Relaxed structures from a DFT study of SiH3 adsorbed on Si-terminated tetragonal WSi2(112) precovered with 8.0 Cl per nm²

They can include metastable forms and reference structures, such as a clean host or a free molecule. Learned potentials proposed many of the starting structures, and made any amorphous part.

A slab (Cl10H3Si61W24), relaxed in rev-vdW-DF2 with the first 48 atoms held:
98
Lattice="12.8777 0 0 -3.2607 9.6582 0 0 0 25" pbc="T T F"
Si 3.079 3.092 6
Si 9.518 3.092 6
Si -0.154 6.311 6
Si 6.285 6.311 6
Si 3.051 9.531 6
Si 9.49 9.531 6
Si 5.51 2.3 6.67
Si 11.949 2.3 6.67
Si 2.276 5.519 6.67
Si 8.715 5.519 6.67
Si -0.957 8.739 6.67
Si 5.482 8.739 6.67
W 1.479 1.485 7.322
W 7.918 1.485 7.322
W 4.685 4.705 7.322
W 11.124 4.705 7.322
W 1.451 7.924 7.322
W 7.89 7.924 7.322
Si 3.887 0.671 7.973
Si 10.326 0.671 7.973
Si 0.654 3.89 7.973
Si 7.093 3.89 7.973
Si 3.86 7.109 7.973
Si 10.299 7.109 7.973
Si 3.085 3.098 8.643
Si 9.524 3.098 8.643
Si -0.148 6.317 8.643
Si 6.29 6.317 8.643
Si 3.057 9.537 8.643
Si 9.496 9.537 8.643
W 5.493 2.283 9.294
W 11.932 2.283 9.294
W 2.26 5.503 9.294
W 8.699 5.503 9.294
W -0.973 8.722 9.294
W 5.465 8.722 9.294
Si 1.462 1.468 9.946
Si 7.901 1.468 9.946
Si 4.668 4.688 9.946
Si 11.107 4.688 9.946
Si 1.435 7.907 9.946
Si 7.874 7.907 9.946
Si 3.893 0.676 10.616
Si 10.332 0.676 10.616
Si 0.66 3.896 10.616
Si 7.099 3.896 10.616
Si 3.866 7.115 10.616
Si 10.304 7.115 10.616
W 9.509 3.092 11.222
W 6.275 6.306 11.25
W 3.055 9.521 11.238
W 9.476 9.525 11.245
W 3.084 3.095 11.288
W -0.157 6.311 11.254
Si 2.275 5.502 11.9
Si 8.693 5.517 11.88
Si 5.436 8.74 11.934
Si -0.988 8.752 11.876
Si 11.944 2.288 12.013
Si 5.516 2.252 12.056
Si 1.415 7.903 12.539
Si 7.955 1.516 12.604
Si 4.732 4.74 12.697
Si 1.458 1.486 12.783
Si 11.098 4.675 12.801
Si 7.844 7.87 12.771
W 10.291 7.141 13.121
W 3.902 0.613 13.178
W 10.342 0.684 13.2
W 0.696 3.938 13.178
W 7.165 3.945 13.185
W 3.843 7.177 13.183
Si 9.522 3.089 13.804
Si 3.052 3.198 13.849
Si -0.246 6.318 13.826
Si 9.481 9.504 13.823
Si 6.021 6.042 14.338
Si 2.514 8.997 14.383
Si 8.747 5.649 14.48
Si 2.175 5.705 14.535
Si 5.727 8.585 14.486
Si -1.031 8.861 14.51
Si 4.437 1.892 15.229
Cl 6.516 2.719 15.346
Cl -0.172 3.103 15.436
Si 11.087 1.466 15.46
Cl 5.477 5.57 16.326
Cl 8.914 5.747 16.547
Cl 2.437 8.966 16.487
Cl 1.973 5.543 16.605
Cl -1.018 8.579 16.579
Cl 5.666 8.763 16.557
Cl 12.104 0.244 16.836
Cl 9.796 2.482 16.785
H 2.15 2.188 17.295
Si 3.634 2.166 17.433
H 4.141 3.472 17.937
H 4.078 1.058 18.32

A slab (Cl10H3Si61W24), relaxed in rev-vdW-DF2 with the first 48 atoms held:
98
Lattice="12.8777 0 0 -3.2607 9.6582 0 0 0 25" pbc="T T F"
Si 3.079 3.092 6
Si 9.518 3.092 6
Si -0.154 6.311 6
Si 6.285 6.311 6
Si 3.051 9.531 6
Si 9.49 9.531 6
Si 5.51 2.3 6.67
Si 11.949 2.3 6.67
Si 2.276 5.519 6.67
Si 8.715 5.519 6.67
Si -0.957 8.739 6.67
Si 5.482 8.739 6.67
W 1.479 1.485 7.322
W 7.918 1.485 7.322
W 4.685 4.705 7.322
W 11.124 4.705 7.322
W 1.451 7.924 7.322
W 7.89 7.924 7.322
Si 3.887 0.671 7.973
Si 10.326 0.671 7.973
Si 0.654 3.89 7.973
Si 7.093 3.89 7.973
Si 3.86 7.109 7.973
Si 10.299 7.109 7.973
Si 3.085 3.098 8.643
Si 9.524 3.098 8.643
Si -0.148 6.317 8.643
Si 6.29 6.317 8.643
Si 3.057 9.537 8.643
Si 9.496 9.537 8.643
W 5.493 2.283 9.294
W 11.932 2.283 9.294
W 2.26 5.503 9.294
W 8.699 5.503 9.294
W -0.973 8.722 9.294
W 5.465 8.722 9.294
Si 1.462 1.468 9.946
Si 7.901 1.468 9.946
Si 4.668 4.688 9.946
Si 11.107 4.688 9.946
Si 1.435 7.907 9.946
Si 7.874 7.907 9.946
Si 3.893 0.676 10.616
Si 10.332 0.676 10.616
Si 0.66 3.896 10.616
Si 7.099 3.896 10.616
Si 3.866 7.115 10.616
Si 10.304 7.115 10.616
W 9.506 3.091 11.232
W -0.152 6.312 11.246
W 9.477 9.523 11.245
W 3.076 3.086 11.271
W 6.271 6.316 11.282
W 3.065 9.513 11.266
Si 2.284 5.485 11.907
Si 8.709 5.516 11.878
Si -0.979 8.753 11.876
Si 11.95 2.291 12.004
Si 5.414 8.759 11.958
Si 5.518 2.252 12.062
Si 7.949 1.516 12.636
Si 4.689 4.676 12.644
Si 1.428 7.904 12.554
Si 11.096 4.669 12.746
Si 7.904 7.932 12.693
Si 1.461 1.487 12.786
W 10.295 7.145 13.128
W 3.92 0.613 13.183
W 10.365 0.713 13.198
W 0.668 3.937 13.166
W 7.157 3.952 13.166
W 3.829 7.127 13.285
Si 9.516 3.085 13.813
Si 3.012 3.228 13.842
Si -0.301 6.336 13.812
Si 9.505 9.512 13.838
Si 6.338 6.249 13.936
Si 2.589 9.075 14.372
Si 8.935 5.484 14.496
Si 1.91 5.821 14.502
Si 5.957 8.591 14.535
Si -0.992 8.861 14.516
Si 4.406 1.949 15.216
Cl 6.37 3.023 15.404
Cl -0.218 3.171 15.432
Si 11.12 1.482 15.455
Cl 4.703 5.966 15.512
Cl 2.708 9.271 16.48
Cl 8.783 5.625 16.568
Cl 1.731 5.769 16.586
Cl -0.917 8.566 16.584
Cl 5.95 8.61 16.62
Cl 12.237 0.314 16.813
Cl 9.782 2.394 16.804
H 2.088 2.201 17.287
Si 3.573 2.264 17.4
H 4.006 3.627 17.827
H 4.088 1.237 18.345

A slab (Cl10H3Si61W24), relaxed in rev-vdW-DF2 with the first 48 atoms held:
98
Lattice="12.8777 0 0 -3.2607 9.6582 0 0 0 25" pbc="T T F"
Si 3.079 3.092 6
Si 9.518 3.092 6
Si -0.154 6.311 6
Si 6.285 6.311 6
Si 3.051 9.531 6
Si 9.49 9.531 6
Si 5.51 2.3 6.67
Si 11.949 2.3 6.67
Si 2.276 5.519 6.67
Si 8.715 5.519 6.67
Si -0.957 8.739 6.67
Si 5.482 8.739 6.67
W 1.479 1.485 7.322
W 7.918 1.485 7.322
W 4.685 4.705 7.322
W 11.124 4.705 7.322
W 1.451 7.924 7.322
W 7.89 7.924 7.322
Si 3.887 0.671 7.973
Si 10.326 0.671 7.973
Si 0.654 3.89 7.973
Si 7.093 3.89 7.973
Si 3.86 7.109 7.973
Si 10.299 7.109 7.973
Si 3.085 3.098 8.643
Si 9.524 3.098 8.643
Si -0.148 6.317 8.643
Si 6.29 6.317 8.643
Si 3.057 9.537 8.643
Si 9.496 9.537 8.643
W 5.493 2.283 9.294
W 11.932 2.283 9.294
W 2.26 5.503 9.294
W 8.699 5.503 9.294
W -0.973 8.722 9.294
W 5.465 8.722 9.294
Si 1.462 1.468 9.946
Si 7.901 1.468 9.946
Si 4.668 4.688 9.946
Si 11.107 4.688 9.946
Si 1.435 7.907 9.946
Si 7.874 7.907 9.946
Si 3.893 0.676 10.616
Si 10.332 0.676 10.616
Si 0.66 3.896 10.616
Si 7.099 3.896 10.616
Si 3.866 7.115 10.616
Si 10.304 7.115 10.616
W 9.509 3.092 11.222
W 6.275 6.306 11.249
W 3.055 9.521 11.239
W 9.476 9.525 11.245
W 3.084 3.095 11.288
W -0.157 6.311 11.254
Si 2.275 5.502 11.9
Si 8.691 5.519 11.88
Si 5.436 8.74 11.934
Si -0.988 8.752 11.877
Si 11.945 2.287 12.013
Si 5.516 2.252 12.056
Si 1.414 7.902 12.54
Si 7.955 1.516 12.604
Si 4.732 4.74 12.697
Si 1.458 1.485 12.783
Si 11.099 4.675 12.798
Si 7.844 7.867 12.774
W 10.292 7.14 13.121
W 3.902 0.614 13.178
W 10.341 0.685 13.2
W 0.696 3.938 13.179
W 7.165 3.946 13.185
W 3.842 7.176 13.183
Si 9.524 3.089 13.803
Si 3.052 3.197 13.848
Si -0.246 6.317 13.826
Si 9.481 9.502 13.823
Si 6.024 6.038 14.339
Si 2.513 8.997 14.383
Si 8.762 5.634 14.48
Si 2.176 5.705 14.534
Si 5.731 8.579 14.484
Si -1.028 8.858 14.51
Si 4.438 1.892 15.229
Cl 6.518 2.718 15.345
Cl -0.171 3.101 15.436
Si 11.086 1.464 15.461
Cl 5.48 5.57 16.327
Cl 8.924 5.739 16.546
Cl 2.439 8.969 16.488
Cl 1.974 5.545 16.605
Cl -1.016 8.577 16.579
Cl 5.668 8.763 16.555
Cl 12.105 0.24 16.835
Cl 9.798 2.477 16.789
H 2.152 2.181 17.304
Si 3.638 2.167 17.435
H 4.139 3.477 17.933
H 4.091 1.064 18.324

A slab (Cl10H3Si61W24), relaxed in rev-vdW-DF2 with the first 48 atoms held:
98
Lattice="12.8777 0 0 -3.2607 9.6582 0 0 0 25" pbc="T T F"
Si 3.079 3.092 6
Si 9.518 3.092 6
Si -0.154 6.311 6
Si 6.285 6.311 6
Si 3.051 9.531 6
Si 9.49 9.531 6
Si 5.51 2.3 6.67
Si 11.949 2.3 6.67
Si 2.276 5.519 6.67
Si 8.715 5.519 6.67
Si -0.957 8.739 6.67
Si 5.482 8.739 6.67
W 1.479 1.485 7.322
W 7.918 1.485 7.322
W 4.685 4.705 7.322
W 11.124 4.705 7.322
W 1.451 7.924 7.322
W 7.89 7.924 7.322
Si 3.887 0.671 7.973
Si 10.326 0.671 7.973
Si 0.654 3.89 7.973
Si 7.093 3.89 7.973
Si 3.86 7.109 7.973
Si 10.299 7.109 7.973
Si 3.085 3.098 8.643
Si 9.524 3.098 8.643
Si -0.148 6.317 8.643
Si 6.29 6.317 8.643
Si 3.057 9.537 8.643
Si 9.496 9.537 8.643
W 5.493 2.283 9.294
W 11.932 2.283 9.294
W 2.26 5.503 9.294
W 8.699 5.503 9.294
W -0.973 8.722 9.294
W 5.465 8.722 9.294
Si 1.462 1.468 9.946
Si 7.901 1.468 9.946
Si 4.668 4.688 9.946
Si 11.107 4.688 9.946
Si 1.435 7.907 9.946
Si 7.874 7.907 9.946
Si 3.893 0.676 10.616
Si 10.332 0.676 10.616
Si 0.66 3.896 10.616
Si 7.099 3.896 10.616
Si 3.866 7.115 10.616
Si 10.304 7.115 10.616
W -0.147 6.306 11.246
W 6.272 6.324 11.239
W 3.074 3.07 11.25
W 9.532 3.078 11.275
W 3.027 9.532 11.259
W 9.485 9.536 11.274
Si 5.487 2.319 11.873
Si 2.297 5.495 11.877
Si 8.732 5.522 11.865
Si -1.01 8.777 11.908
Si 5.441 8.72 12.006
Si 11.939 2.241 12.081
Si 1.48 1.499 12.647
Si 7.846 7.91 12.606
Si 7.929 1.459 12.722
Si 11.125 4.687 12.667
Si 1.417 7.893 12.733
Si 4.668 4.638 12.913
W 7.116 3.934 13.099
W 10.324 7.133 13.138
W 0.738 3.942 13.17
W 3.845 7.111 13.21
W 10.358 0.648 13.273
W 3.896 0.7 13.27
Si 9.397 3.232 13.827
Si -0.188 6.203 13.791
Si 6.271 6.3 13.813
Si 3.033 9.467 13.842
Si 3.075 3.089 13.918
Si 9.158 9.084 14.268
Si 5.976 2.117 14.434
Si 2.339 5.559 14.495
Si 8.618 5.764 14.51
Si -0.61 8.418 14.467
Si 11.012 2.172 15.129
Cl -0.035 3.24 15.473
Si 4.499 7.741 15.508
Cl 6.04 9.367 15.46
Si 3.078 1.267 15.657
H 2.957 2.899 15.655
H 1.663 1.064 16.042
Cl 9.195 9.152 16.39
Cl 6.222 2.521 16.469
Cl 2.131 5.39 16.573
Cl 8.746 5.521 16.571
Cl -0.448 8.077 16.554
H 3.986 1.164 16.826
Cl 5.458 6.443 16.847
Cl 3.18 8.71 16.836
Cl 10.33 2.269 17.078

A slab (Cl10Si60W24), relaxed in rev-vdW-DF2 with the first 48 atoms held:
94
Lattice="12.8777 0 0 -3.2607 9.6582 0 0 0 25" pbc="T T F"
Si 3.079 3.092 6
Si 9.518 3.092 6
Si -0.154 6.311 6
Si 6.285 6.311 6
Si 3.051 9.531 6
Si 9.49 9.531 6
Si 5.51 2.3 6.67
Si 11.949 2.3 6.67
Si 2.276 5.519 6.67
Si 8.715 5.519 6.67
Si -0.957 8.739 6.67
Si 5.482 8.739 6.67
W 1.479 1.485 7.322
W 7.918 1.485 7.322
W 4.685 4.705 7.322
W 11.124 4.705 7.322
W 1.451 7.924 7.322
W 7.89 7.924 7.322
Si 3.887 0.671 7.973
Si 10.326 0.671 7.973
Si 0.654 3.89 7.973
Si 7.093 3.89 7.973
Si 3.86 7.109 7.973
Si 10.299 7.109 7.973
Si 3.085 3.098 8.643
Si 9.524 3.098 8.643
Si -0.148 6.317 8.643
Si 6.29 6.317 8.643
Si 3.057 9.537 8.643
Si 9.496 9.537 8.643
W 5.493 2.283 9.294
W 11.932 2.283 9.294
W 2.26 5.503 9.294
W 8.699 5.503 9.294
W -0.973 8.722 9.294
W 5.465 8.722 9.294
Si 1.462 1.468 9.946
Si 7.901 1.468 9.946
Si 4.668 4.688 9.946
Si 11.107 4.688 9.946
Si 1.435 7.907 9.946
Si 7.874 7.907 9.946
Si 3.893 0.676 10.616
Si 10.332 0.676 10.616
Si 0.66 3.896 10.616
Si 7.099 3.896 10.616
Si 3.866 7.115 10.616
Si 10.304 7.115 10.616
W -0.143 6.301 11.237
W 6.268 6.313 11.238
W 3.04 9.52 11.241
W 3.073 3.098 11.261
W 9.524 3.084 11.277
W 9.5 9.551 11.324
Si 5.528 2.294 11.864
Si 2.277 5.516 11.881
Si 8.723 5.525 11.874
Si -0.975 8.755 11.889
Si 5.435 8.732 12.008
Si 11.928 2.276 12.071
Si 1.487 1.508 12.676
Si 11.122 4.696 12.68
Si 7.838 7.894 12.658
Si 7.898 1.453 12.827
Si 4.658 4.67 12.777
Si 1.422 7.894 12.773
W 3.918 0.684 13.138
W 7.081 3.928 13.121
W 10.33 7.133 13.132
W 10.358 0.657 13.246
W 0.724 3.969 13.169
W 3.852 7.107 13.21
Si 3.063 3.014 13.844
Si 9.368 3.231 13.838
Si -0.194 6.254 13.796
Si 6.256 6.283 13.82
Si 3.024 9.541 13.842
Si 9.318 9.262 14.054
Si 5.545 2.38 14.477
Si 2.371 5.529 14.504
Si 8.605 5.803 14.504
Si -0.579 8.542 14.497
Si 11.022 2.165 15.123
Cl 6.242 9.241 15.444
Cl -0.103 3.361 15.475
Si 4.542 7.76 15.498
Cl 0.136 0.171 16.081
Cl -0.258 8.291 16.548
Cl 5.513 2.459 16.556
Cl 2.164 5.367 16.577
Cl 8.749 5.651 16.573
Cl 5.444 6.401 16.82
Cl 3.319 8.815 16.837
Cl 10.29 2.248 17.055
